Formula & Method & Remark & Result \\
\hline
adatom of W on free-standing monolayer WS2 (2H) under 2% biaxial compression & rev-vdW-DF2 & - & preferred charge state when the Fermi level lies at the middle of the band gap 0.00 e \\
interstitial Fe inside the layer in free-standing monolayer 2H-WSe2 & DFT-HSE06 & - & preferred charge state when the Fermi level lies at the middle of the band gap 0.00 e; most positive stable charge state 1 e; most negative thermodynamically stable charge -1 e \\
Hf_ad on free-standing ML 2H-MoS₂ & rev-vdW-DF2 & a further charge may be stable & preferred charge state when the Fermi level lies at the middle of the band gap 0.00 e \\